Simulation summary

Crystal, Space group, Case, measured, Functional, Remark, Result
BaMgAsH, P3m1, -, -, N12, -, calculated bandgap 1.46 eV
boron phosphide, R3̄m, -, "BP (cubic, F-43m): density = 2.97 g/cm³", r2SCAN, -, length of lattice vector a 3.209 Å; lattice constant c 15.71 Å; volumetric mass density 2.971 g/cm^3; mean nearest-neighbour (NN) spacing 1.867 Å
In₅Sb₃Te₃, Pmm2, -, -, PBEsol, -, bulk modulus K 27 GPa
eta-AuSn4, Ccce, -1.6% uniaxial strain along [001], -, MACE-MPA-0 (machine-learned potential), without LO-TO splitting, maximum zone-center phonon frequency (no LO-TO splitting) 123 cm-1
BaZnGe, P63/mmc, "+2.4% biaxial strain in the (0001) plane, other dimensions held", -, rMGGAC, -, DOS near E_F (about ±0.2 eV) 0.127 states/eV per atom
IrPdO₄, Cmmm, -, -, SevenNet-0 (machine-learned potential), -, volume 11.2 Å^3/atom
ordered Ga₀.₇₅Al₀.₂₅P₀.₅As₀.₅, Pmm2, 1 GPa, -, PET-OMAD-S (machine-learned potential), -, volume 21.2 Å^3/atom
In₃P₂Bi, I4̄m2, -, -, r2SCAN, -, volume 29.5 Å^3/atom